crystal, symmetry, case, theory, defect formation enthalpy ΔHf [eV]
ordered Cd0.875Zn0.125S0.625Se0.375, #156, "neutral S-on-Se antisite defect (S_Se) (site 3 of 3), 48-atom cell, from the pure elements", r²SCAN, -0.2